{"formula": "a free-standing (101) film of 6 cation layers cut from tetragonal (P42/nmc) ZrO2", "case": "indexed on a 3.6 × 3.6 × 5.2 Å cell, bare, doped with 1 Hf for Zr per 45 Å² cell, dopants in the second cation layer", "xc": "one-shot HSE06 on r2SCAN+rVV10 orbitals and geometries", "remark": "not checked against measurements; the k-mesh can miss a band edge", "ionisation energy I for the face near the dopant sites [eV]": 7.89, "ionisation energy of the far face [eV]": 7.88, "depth of the conduction band minimum below the vacuum level of the face near the dopants [eV]": 2.43, "electron affinity Eea of the film face away from the dopants [eV]": 2.42, "calculated Eg (counting any surface states) [eV]": 5.5}